First-principles data

Q: What does r2SCAN give for Mg3V2O8 (magnesium orthovanadate) (space group R-3m, No. 166)?
A: The mass per unit volume is 3.53 g/cm³, the energy relative to competing phases is 19 meV atom⁻¹ and the crystal binding energy relative to isolated atoms is 5.68 eV atom⁻¹.
Experiment gives Mg3V2O8 (orthorhombic, Cmce) a density of 3.473 g/cm³ (calculated from X-ray cell).

Task: estimate the r2SCAN+U result for Tl2Pb2VO5 (space group P21/m).
Answer: mass per unit volume 5.91 g/cm³ and energy relative to competing phases 79 meV atom⁻¹

Q: What does r2SCAN give for Hf4ZnSe8 (space group F-43m, No. 216)?
A: The mass per unit volume is 7.42 g/cm³, the energy relative to competing phases is 37 meV atom⁻¹, the crystal binding energy relative to isolated atoms is 5.05 eV atom⁻¹ and the density of states at the Fermi level is 0.44 per eV per atom.

Task: estimate the r2SCAN result for MoW2B6 (space group Cmcm, No. 63).
Answer: mass per unit volume 10.23 g/cm³, energy relative to competing phases 35 meV atom⁻¹, crystal binding energy relative to isolated atoms 6.88 eV atom⁻¹ and density of states at the Fermi level 0.10 per eV per atom

Task: estimate the r2SCAN result for NaGa2As2 (space group R-3m).
Answer: mass per unit volume 4.52 g/cm³, energy relative to competing phases 51 meV atom⁻¹, crystal binding energy relative to isolated atoms 2.93 eV atom⁻¹ and density of states at the Fermi level 0.19 per eV per atom

Q: What does r2SCAN give for NiAs-type platinum monobismuthide (space group P63/mmc, No. 194)?
A: The mass per unit volume is 14.58 g/cm³, the energy relative to competing phases is -54 meV atom⁻¹, the crystal binding energy relative to isolated atoms is 4.26 eV atom⁻¹ and the density of states at the Fermi level is 0.44 per eV per atom.

Q: What does r2SCAN give for BeB4S7 (space group C2)?
A: The mass per unit volume is 2.72 g/cm³, the energy relative to competing phases is 69 meV atom⁻¹ and the crystal binding energy relative to isolated atoms is 4.65 eV atom⁻¹.

Q: What does r2SCAN give for CaTa2O6 (calcium metatantalate) (space group P-31m, No. 162)?
A: The mass per unit volume is 6.92 g/cm³, the energy relative to competing phases is 45 meV atom⁻¹ and the crystal binding energy relative to isolated atoms is 7.11 eV atom⁻¹.

Task: estimate the r2SCAN result for AlGaAuAgTe4 (space group I-4, No. 82).
Answer: mass per unit volume 6.23 g/cm³ and crystal binding energy relative to isolated atoms 3.04 eV atom⁻¹

Q: What does r2SCAN give for BeNbZr2B5 (space group P3m1, No. 156)?
A: The mass per unit volume is 6.11 g/cm³, the energy relative to competing phases is 30 meV atom⁻¹, the crystal binding energy relative to isolated atoms is 6.76 eV atom⁻¹ and the density of states at the Fermi level is 0.11 per eV per atom.

Task: estimate the PBEsol result for Mg2Nb2Ag5In (space group P4mm).
Answer: mass per unit volume 8.26 g/cm³ and density of states at the Fermi level 0.51 per eV per atom

Q: What does r2SCAN+rVV10 give for ScYTe6 (space group Amm2, No. 38)?
A: The mass per unit volume is 6.44 g/cm³, the crystal binding energy relative to isolated atoms is 3.89 eV atom⁻¹ and the density of states at the Fermi level is 0.21 per eV per atom.

Task: estimate the r2SCAN+rVV10 result for half-Heusler LiMgSb (space group F-43m).
Answer: mass per unit volume 3.52 g/cm³, energy relative to competing phases -87 meV atom⁻¹ and crystal binding energy relative to isolated atoms 2.76 eV atom⁻¹

Q: What does r2SCAN+rVV10 give for Zr7ScN8 (space group P-6m2, No. 187)?
A: The mass per unit volume is 6.93 g/cm³, the energy relative to competing phases is 85 meV atom⁻¹, the crystal binding energy relative to isolated atoms is 7.27 eV atom⁻¹ and the density of states at the Fermi level is 0.21 per eV per atom.

Task: estimate the r2SCAN result for InCd3Ag3 (space group I4mm, No. 107).
Answer: mass per unit volume 9.38 g/cm³, energy relative to competing phases 38 meV atom⁻¹ and density of states at the Fermi level 0.24 per eV per atom

Q: What does vdW-DF3-opt2 give for InY4TlTe8 (space group R-3m, No. 166)?
A: The mass per unit volume is 6.02 g/cm³, the energy relative to competing phases is 97 meV atom⁻¹ and the density of states at the Fermi level is 0.57 per eV per atom.

Q: What does r2SCAN give for KNa3N12 (space group P422, No. 89)?
A: The mass per unit volume is 2.13 g/cm³, the energy relative to competing phases is 27 meV atom⁻¹ and the crystal binding energy relative to isolated atoms is 3.96 eV atom⁻¹.

Q: What does r2SCAN give for KTeOF3 (space group P21, No. 4)?
A: The mass per unit volume is 3.46 g/cm³, the energy relative to competing phases is 84 meV atom⁻¹ and the crystal binding energy relative to isolated atoms is 3.64 eV atom⁻¹.

Q: What does r2SCAN+rVV10 give for Ta3Hg2Se6 (space group P3m1, No. 156)?
A: The mass per unit volume is 9.06 g/cm³, the energy relative to competing phases is 22 meV atom⁻¹, the crystal binding energy relative to isolated atoms is 4.63 eV atom⁻¹ and the density of states at the Fermi level is 0.48 per eV per atom.

Task: estimate the r2SCAN result for KUS3 (space group Pnma).
Answer: mass per unit volume 4.49 g/cm³, energy relative to competing phases 30 meV atom⁻¹ and crystal binding energy relative to isolated atoms 4.65 eV atom⁻¹

Q: What does PBEsol give for IrMnSi3 (space group Pbcn, No. 60)?
A: The mass per unit volume is 8.47 g/cm³ and the energy relative to competing phases is 9 meV atom⁻¹.

Q: What does r2SCAN+rVV10 give for HgTl2S4 (space group I-42d, No. 122)?
A: The mass per unit volume is 6.51 g/cm³, the energy relative to competing phases is 72 meV atom⁻¹ and the crystal binding energy relative to isolated atoms is 2.73 eV atom⁻¹.

Task: estimate the r2SCAN result for Ga2FeN3 (space group Cmc21, No. 36).
Answer: mass per unit volume 5.77 g/cm³, energy relative to competing phases 40 meV atom⁻¹ and crystal binding energy relative to isolated atoms 4.56 eV atom⁻¹

Task: estimate the r2SCAN+rVV10 result for Sb2Te2S (space group R3m, No. 160).
Answer: mass per unit volume 5.94 g/cm³, energy relative to competing phases 53 meV atom⁻¹ and crystal binding energy relative to isolated atoms 2.87 eV atom⁻¹

Q: What does r2SCAN give for Nb2V3Si (space group P63/mmc)?
A: The mass per unit volume is 6.93 g/cm³, the energy relative to competing phases is 30 meV atom⁻¹, the crystal binding energy relative to isolated atoms is 5.62 eV atom⁻¹ and the density of states at the Fermi level is 0.82 per eV per atom.

Q: What does r2SCAN+U give for Ni9O14 (space group R3, No. 146)?
A: The mass per unit volume is 5.95 g/cm³, the energy relative to competing phases is 75 meV atom⁻¹ and the density of states at the Fermi level is 0.32 per eV per atom.

Task: estimate the r2SCAN+rVV10 result for K2AgVSe4 (space group Fddd).
Answer: mass per unit volume 4.01 g/cm³, energy relative to competing phases 38 meV atom⁻¹ and crystal binding energy relative to isolated atoms 3.55 eV atom⁻¹

Task: estimate the r2SCAN+U result for TiMgCu2O4 (space group C2/m, No. 12).
Answer: mass per unit volume 4.82 g/cm³ and energy relative to competing phases 25 meV atom⁻¹

Task: estimate the r2SCAN result for In3ZnN4 (space group P-43m, No. 215).
Answer: mass per unit volume 6.60 g/cm³, energy relative to competing phases 181 meV atom⁻¹, crystal binding energy relative to isolated atoms 3.38 eV atom⁻¹ and density of states at the Fermi level 0.39 per eV per atom

Task: estimate the r2SCAN result for FeGaN2 (space group Pna21).
Answer: mass per unit volume 5.60 g/cm³, energy relative to competing phases 62 meV atom⁻¹ and crystal binding energy relative to isolated atoms 4.61 eV atom⁻¹

Q: What does r2SCAN+rVV10 give for Sn3Te2Se (space group Cm, No. 8)?
A: The mass per unit volume is 6.32 g/cm³, the energy relative to competing phases is 18 meV atom⁻¹ and the crystal binding energy relative to isolated atoms is 3.35 eV atom⁻¹.

Q: What does r2SCAN give for Cu3Li4Ge2C6 (space group P321, No. 150)?
A: The mass per unit volume is 3.74 g/cm³, the energy relative to competing phases is 60 meV atom⁻¹, the crystal binding energy relative to isolated atoms is 4.88 eV atom⁻¹ and the density of states at the Fermi level is 0.13 per eV per atom.